DFT results

Pb2AlNbO6 (Pmm2), +1.5% biaxial strain in the (001) plane
functional: DFT-LDA
volume: 12.1 Å³ per atom

tetragonal La$_{2}$ScAlO$_{6}$ (P4/mmm)
functional: DFT (PBEsol)
volume: 11.8 Å³ per atom